DFT results

formula  symmetry  functional  remark  E_f [eV atom⁻¹]
Hf2ZrSTe5  Cm  PET-OMat-S (machine-learned potential)  doubtful: it includes the strain energy of another functional's geometry  -0.96
ordered Cs2Na0.5Li1.5SiO4  P1  MACE-MPA-0 (machine-learned potential)  -  -2.23